Calculated properties

r²SCAN+rVV10 run on wurtzite ZnO(10-10) face after fluorination to 11.9 F atoms per nm², surface Zn atom (bonded to 3 F and O, and to Cl of the adsorbate; 1.3 Å below the adsorbate-free surface's top heavy atom) beside intact adsorbed MoO2Cl2, areal coverage of 0.75 per square nanometer (remark: the surface is metastable, as it has a lower form; partly dissociated, with a bond stretched by over 18%; at best metastable, as a reacted form is lower; a bond of the surface opens) finished: d_min(Zn–F) = 1.94 Å, max. Zn-F bond distance = 2.11 Å, r(Zn-O) = 2.10 Å, Zn–Cl(ads) bond length = 2.36 Å